[DFT-PBE] Ti (Im-3m), at 20 GPa: lattice constant a = 3.098 Å, calculated density = 5.346 g/cc, mean nearest-neighbor separation = 2.683 Å, shortest Ti–X distance (X in the first shell) = 2.683 Å, distance from titanium to the furthest atom in its first coordination sphere = 2.683 Å, volume change = -13.75 % [measured: Ti (bcc, Im-3m) at ambient pressure: a = 3.32 Å; Ti (β, Im-3m): density 4.35 g/cm³ (high-temperature phase, first solid formed on freezing)]